Calculated properties

Q: What does r²SCAN with HSE06 band edges give for Cu vacancy in Cu2AlBSe4 (space group I-4) (site 2c at 0 0.5 0.25)?
A: The acceptor level (0/−1) above Ev is 0.10 eV and the acceptor level (0/−1) below Ec is 2.54 eV.

Q: What does HSE give for interstitial K in KNaS (space group Pnma)?
A: The donor level (+1/0) above Ev is 3.54 eV and the donor level (+1/0) below Ec is 0.07 eV.